Calculated properties

Q: What does GGA-PBEsol give for orthorhombic NaBaTa2O6 (space group Cmmm)?
A: The mean density of states in a window of roughly ±0.4 eV centred on EF is 0.168 states/eV per atom.

Task: estimate the GGA-PBEsol result for Cu12Al3Ag (space group C2/m) (remark: doubtful: it relaxed to a cell whose proportions differ from the given one's by over 8%).
Answer: mean density of states in a window of roughly ±0.4 eV centred on EF 0.306 states/eV per atom and alloy formation enthalpy from the Immm parent compounds Cu3Al and Cu3Ag 4.359 meV per atom